Within r²SCAN on HSE06 geometries, the complex formed by Mn replacing Ga and a N vacancy defect in alpha-gallium nitride (charge +1, spin 2, about Cs symmetry, nucleus: Mn with 3 N at 1.92 to 1.93 Å, part of the defect and with the most spin) (remark: transition-metal guests' couplings missed their lab check; the orbital term is left out, and may be large) is found to have an A_iso(⁵⁵Mn) of 2.45 MHz and a ⁵⁵Mn anisotropic hyperfine coupling b (A∥ = a + 2b) of 16.8 MHz.